DFT results

| formula | space group | system | theory | remark | result |
|---|---|---|---|---|---|
| CuNiF₄ | P2₁/c | - | r2SCAN+U | - | one-dimensional r.m.s. amplitude of vibration of copper atoms at 298 K 0.083 angstrom; one-dimensional r.m.s. amplitude of vibration of nickel atoms at 298 K 0.076 angstrom; one-dimensional r.m.s. amplitude of vibration of fluorine atoms at 298 K 0.104 angstrom |
| Ca3N2 | Ia-3 | - | r2SCAN meta-GGA | - | wavenumber of the most intense infrared band 346 cm^-1; I_IR of the strongest band 2522 km/mol; total integrated IR intensity 4409 km/mol; wavenumber of the highest-lying longitudinal polar phonon 518 cm^-1 |
| monoclinic Cu₂SiS₃ | - | holes | r2SCAN with spin–orbit coupling | The undoped crystal's own electrons and holes change the coefficient by 10 μV/K or more up to 10¹⁹ per cm³ at 900 K, and the second set's often at heavier doping and lower temperature too. Those values hang on the gap, and on giving electrons and holes the same relaxation time. r2SCAN usually makes a gap too narrow. HSE06 gives these bands a gap of 1.75 eV | Seebeck coefficient S at T = 600 K and doping concentration 1e+18 cm⁻³ 642 μV/K; Seebeck coefficient S at T = 600 K and doping concentration 1e+19 cm⁻³ 445 μV/K; Seebeck coefficient S at T = 600 K and doping concentration 1e+20 cm⁻³ 260 μV/K; Seebeck coefficient S at T = 600 K and doping concentration 1e+21 cm⁻³ 134 μV/K |
| ordered Ge₀.₇₅Si₀.₂₅O₂ | P3₂21 | 300 K | r2SCAN meta-GGA | - | phononic part of the thermal conductivity 5.3 W m⁻¹ K⁻¹; κ_lat without phonon-isotope scattering 5.4 W m⁻¹ K⁻¹; κ_lat (grain size 100 nm) 3.4 W m⁻¹ K⁻¹; lattice component of thermal diffusivity 2.5 mm²/s; isochoric volumetric heat capacity 2.09 MJ/(m³ K); anharmonic phonon line width in % of frequency (heat-capacity-weighted average) 1.6 |